First-principles data

Calculations on the removal of one surface atom as GeI4(g) on clean p(2×2)-reconstructed Ge(100) surface with asymmetric (buckled) dimers after uptake of 7.8 I atoms/nm² (1.28 nm² cell) with r²SCAN+rVV10 (remark: not checked against measurements; a rebuilt layer, which a real surface needn't reach; an upper bound) yield a removal energy (at the easiest site found, with any ligands taken from the surface) of 2.12 eV. Calculations on the removal of one surface atom as SiCl4(g) on silicon (111) surface, initially bare with a (2×2) adatom and rest-atom structure, with 11.7 × 10¹⁴ Cl atoms/cm² adsorbed (1.53 nm² cell) with RPBE//r²SCAN+rVV10 (remark: not checked against measurements; a rebuilt layer, which a real surface needn't reach; an upper bound) yield a removal energy (at the easiest site found, with any ligands taken from the surface) of -0.79 eV.